Simulation summary

Formula, System, Method, Remark, Quadrupole coupling C_Q of ¹⁷O [MHz], Field-gradient asymmetry η
amorphous InGaZnO4, "O atom (bonded to 1 In and 2 Ga; 2.91 Å from the defect) at an O vacancy (charge 0; the missing O was bonded to 2 In and 1 Ga; nearest metals Ga at 1.7 Å, In at 1.9 Å, In at 2.7 Å, In at 3.5 Å and In at 3.6 Å)", r2SCAN, such values missed their lab check; a learned potential made the glass, 4.72, 0.12